Computed values

## MgAg2Au6 (C2/m)
r²SCAN results
worst-axis ρ_0λ: 10.9 ×10⁻¹⁶ Ω m²